{"compound": "ZnBaBr₄", "space_group": "Pnna, no. 52", "system": "temperature: 300", "method": "Boltzmann equation in PET-MAD, on a structure that the potential relaxed and DFT didn't", "wave-like tunneling fraction of κ_L at 300 K from the Boltzmann transport equation with a machine learning potential [%]": 34.85, "4-phonon scattering normalised by total scattering for heat-transporting modes at 300 K (phonon Boltzmann equation, MLFF) [%]": 19.9, "MFP below which phonons contribute 50% of κ_lat at 300 K (ML potential, BTE) [nm]": 5.7, "300 K lattice thermal conductivity (LTC) along a from the Peierls–Boltzmann equation using a machine-learned potential [W m-1 K-1]": 0.52, "b-axis lattice thermal conductivity at 300 K (machine-learned interatomic potential, phonon BTE) [W m-1 K-1]": 0.48, "κ_ph ∥ c (300 K, BTE, ML potential) [W m-1 K-1]": 0.34}
{"compound": "NaBiTeSe", "space_group": "R3m", "system": "temperature: 300", "method": "Boltzmann equation in PET-MAD, on a structure that the potential relaxed and DFT didn't", "wave-like tunneling fraction of κ_L at 300 K from the Boltzmann transport equation with a machine learning potential [%]": 14.74, "4-phonon scattering normalised by total scattering for heat-transporting modes at 300 K (phonon Boltzmann equation, MLFF) [%]": 11.1, "MFP below which phonons contribute 50% of κ_lat at 300 K (ML potential, BTE) [nm]": 9.4, "300 K lattice thermal conductivity (LTC) along a from the Peierls–Boltzmann equation using a machine-learned potential [W m-1 K-1]": 1.37, "b-axis lattice thermal conductivity at 300 K (machine-learned interatomic potential, phonon BTE) [W m-1 K-1]": 1.37, "κ_ph ∥ c (300 K, BTE, ML potential) [W m-1 K-1]": 0.73}